Simulation summary

## Sr$_{2}$HgPBi (space group No. 2), Sn substitutional on Bi, 1/6 substitution
SevenNet-0 (machine-learned potential) results
substitutional energy: 0.35 eV

## Y$_{5}$Ge$_{3}$ (space group No. 193), Ag substitutional on Ge, 1/12 substitution
vdW-DF2 results
remark: doubtful: it includes the strain energy of another functional's geometry
substitutional energy: 1.71 eV

## LiNbO3-type MgTiO3 (space group R3c), Sn substituting for Mg, 1 in 8
BEEF-vdW results
substitutional energy: 4.89 eV

## Mo$_{4}$S$_{2}$Se$_{3}$Te$_{3}$ (space group No. 1), Cl substitutional on Te (site 3 of 3), 1/6 substitution
r2SCAN+D3(BJ)+SOC results
remark: doubtful: it includes the strain energy of another functional's geometry
substitutional energy: 0.03 eV

## LiRuPb2O6 (space group P21/c), S substituting for O (site 3 of 3), 1 in 24
MACE-MPA-0 (machine-learned potential) results
substitutional energy: 1.77 eV

## barium titanate (space group No. 38), Lu substitutional on Ba, 1/8 substitution
DFT (r2SCAN) results
substitutional energy: 0.42 eV

## Zr$_{3}$Cr$_{8}$Al (space group No. 156), W substitutional on Zr (next to 12 Cr and 4 Zr), 1/9 substitution
optB88-vdW results
remark: doubtful: it includes the strain energy of another functional's geometry
substitutional energy: 0.27 eV

## chalcopyrite zinc germanium phosphide (space group No. 122), Rh substitutional on Ge, 1/10 substitution
r2SCAN+rVV10 results
substitutional energy: 0.89 eV

## Ba$_{2}$IrO$_{4}$ (space group No. 139), Br substitutional on O (next to 1 Ir), 1/20 substitution
hybrid DFT (HSE06) results
substitutional energy: 1.55 eV

## HfTi$_{3}$As$_{2}$P$_{2}$ (space group No. 156), Se substitutional on P (next to 6 Ti), 1/8 substitution
r2SCAN+SOC results
substitutional energy: 0.44 eV

## Au13Cu3 (space group Amm2), Hg substituting for Au (site 4 of 7), 1 in 26
DFT (r2SCAN) results
substitutional energy: 0.17 eV

## Au$_{4}$InSn$_{5}$ (space group No. 12), Ag substitutional on Au (next to 2 In and 4 Sn), 1/20 substitution
PET-OMat-S (machine-learned potential) results
substitutional energy: 0.56 eV